{"compound": "Mn3TaTi2 (110) surface", "space_group": "P4/mmm, #123", "system": "4.2 Å thick", "method": "DFT-r2SCAN", "remark": "doubtful: a missing or small moment may come from starting with too little spin, or none", "mean NN distance [Å]": 2.377, "slab thickness between the outermost nuclei [Å]": 2.301, "separation of the closest pair of atoms [Å]": 2.312}
{"compound": "AlGaTa4C2 (11-20) surface", "space_group": "P-6m2, #187", "system": "4.6 Å thick", "method": "DFT-r2SCAN", "mean NN distance [Å]": 2.261, "slab thickness between the outermost nuclei [Å]": 3.047, "separation of the closest pair of atoms [Å]": 2.055}
{"compound": "CoPt2", "space_group": "Cmcm", "system": "(001) surface, 5.7 Å film", "method": "DFT-PBEsol", "mean NN distance [Å]": 2.583, "slab thickness between the outermost nuclei [Å]": 3.784, "separation of the closest pair of atoms [Å]": 2.506}
{"compound": "Ni5Fe (110) surface", "space_group": "Pmmm, #47", "system": "6.0 Å thick", "method": "DFT-PBEsol", "mean NN distance [Å]": 2.426, "slab thickness between the outermost nuclei [Å]": 4.027, "separation of the closest pair of atoms [Å]": 2.414}
{"compound": "Ag5Pt (110) surface", "space_group": "P4/mmm, #123", "system": "8.0 Å thick", "method": "DFT-r2SCAN", "mean NN distance [Å]": 2.809, "slab thickness between the outermost nuclei [Å]": 6.181, "separation of the closest pair of atoms [Å]": 2.710}
{"compound": "HfTiPt2Se8", "space_group": "C2", "system": "sheet, 2 layers", "method": "rVV10", "remark": "doubtful: the cells may differ in a second way, such as a distortion that only some of them made, so their differences needn't come from the stated change", "mean NN distance [Å]": 2.542}
{"compound": "Sc2Sb (101) surface", "space_group": "P4/nmm, #129", "system": "7.3 Å thick", "method": "DFT-r2SCAN", "mean NN distance [Å]": 2.853, "slab thickness between the outermost nuclei [Å]": 5.636, "separation of the closest pair of atoms [Å]": 2.738}
{"compound": "potassium manganese chloride (001) surface", "space_group": "P21/m, #11", "system": "8.0 Å thick", "method": "DFT-HSE06", "remark": "not the ground state", "mean NN distance [Å]": 2.544, "slab thickness between the outermost nuclei [Å]": 5.798, "separation of the closest pair of atoms [Å]": 2.321}
{"compound": "Ga6Y (101) surface", "space_group": "P4/nbm, #125", "system": "4.6 Å thick", "method": "DFT-PBEsol", "mean NN distance [Å]": 2.518, "slab thickness between the outermost nuclei [Å]": 4.514, "separation of the closest pair of atoms [Å]": 2.389}
{"compound": "Sn2Pd4Ca (101) surface", "space_group": "I4/mcm, #140", "system": "5.8 Å thick", "method": "DFT-r2SCAN", "mean NN distance [Å]": 2.692, "slab thickness between the outermost nuclei [Å]": 5.150, "separation of the closest pair of atoms [Å]": 2.632}
{"compound": "IrZrAs (10-10) surface", "space_group": "P-62m, #189", "system": "17.0 Å thick", "method": "DFT-PBEsol", "mean NN distance [Å]": 2.566, "slab thickness between the outermost nuclei [Å]": 15.74, "separation of the closest pair of atoms [Å]": 2.467}
{"compound": "In2CuNi2 (11-20) surface", "space_group": "P3m1, #156", "system": "4.2 Å thick", "method": "DFT-r2SCAN", "mean NN distance [Å]": 2.475, "slab thickness between the outermost nuclei [Å]": 2.956, "separation of the closest pair of atoms [Å]": 2.408}
{"compound": "Mg4SeTe3 (11-20) surface", "space_group": "R3m, #160", "system": "8.9 Å thick", "method": "DFT-HSE06", "mean NN distance [Å]": 2.657, "slab thickness between the outermost nuclei [Å]": 7.298, "separation of the closest pair of atoms [Å]": 2.490}
{"compound": "BiSn2Ag (001) surface", "space_group": "Cmcm, #63", "system": "4.3 Å thick", "method": "DFT-PBEsol", "mean NN distance [Å]": 2.982, "slab thickness between the outermost nuclei [Å]": 3.053, "separation of the closest pair of atoms [Å]": 2.954}
{"compound": "AgW6 (10-10) surface", "space_group": "R-3, #148", "system": "10.3 Å thick", "method": "DFT-r2SCAN", "mean NN distance [Å]": 2.630, "slab thickness between the outermost nuclei [Å]": 9.341, "separation of the closest pair of atoms [Å]": 2.508}
{"compound": "Cd2RaP2 (11-20) surface", "space_group": "P-3m1, #164", "system": "4.4 Å thick", "method": "DFT-HSE06", "mean NN distance [Å]": 2.689, "slab thickness between the outermost nuclei [Å]": 2.261, "separation of the closest pair of atoms [Å]": 2.541}
{"compound": "CuAu3Mg2 (010) surface", "space_group": "Cmmm, #65", "system": "6.7 Å thick", "method": "DFT-r2SCAN", "mean NN distance [Å]": 2.712, "slab thickness between the outermost nuclei [Å]": 4.757, "separation of the closest pair of atoms [Å]": 2.664}
{"compound": "SnRuLa (001) surface", "space_group": "C2/m, #12", "system": "5.0 Å thick", "method": "DFT-r2SCAN", "mean NN distance [Å]": 2.466, "slab thickness between the outermost nuclei [Å]": 3.023, "separation of the closest pair of atoms [Å]": 2.338}
{"compound": "InCoSc3 (10-10) surface", "space_group": "P63/mmc, #194", "system": "17.7 Å thick", "method": "DFT-r2SCAN", "mean NN distance [Å]": 2.578, "slab thickness between the outermost nuclei [Å]": 16.12, "separation of the closest pair of atoms [Å]": 2.337}
{"compound": "tungsten (110) surface", "space_group": "Pm-3n, #223", "system": "15.1 Å thick", "method": "DFT-r2SCAN", "mean NN distance [Å]": 2.571, "slab thickness between the outermost nuclei [Å]": 13.86, "separation of the closest pair of atoms [Å]": 2.504}
{"compound": "ScPb2BiO6", "space_group": "P21/c", "system": "(010) surface, 11.7 Å film", "method": "DFT-HSE06", "mean NN distance [Å]": 2.104, "slab thickness between the outermost nuclei [Å]": 11.62, "separation of the closest pair of atoms [Å]": 1.964}
{"compound": "Mo3V (110) surface", "space_group": "Fm-3m, #225", "system": "8.7 Å thick", "method": "DFT-r2SCAN", "mean NN distance [Å]": 2.616, "slab thickness between the outermost nuclei [Å]": 6.467, "separation of the closest pair of atoms [Å]": 2.594}
{"compound": "Pt3SeTe5 (10-10) surface", "space_group": "P31m, #157", "system": "6.0 Å thick", "method": "DFT-r2SCAN", "mean NN distance [Å]": 2.567, "slab thickness between the outermost nuclei [Å]": 3.866, "separation of the closest pair of atoms [Å]": 2.507}
{"compound": "tin disulfide (110) surface", "space_group": "I-42d, #122", "system": "8.1 Å thick", "method": "DFT-HSE06", "mean NN distance [Å]": 2.330, "slab thickness between the outermost nuclei [Å]": 8.234, "separation of the closest pair of atoms [Å]": 2.199}